Simulation summary

Q: What does r2SCAN+rVV10 give for BaIn2P2 (P21/m)?
A: The volumetric mass density is 5.24 g/cm³, the E_hull (compound itself excluded from the hull) is -15 meV per atom and the atomization energy per atom is 3.69 eV/atom.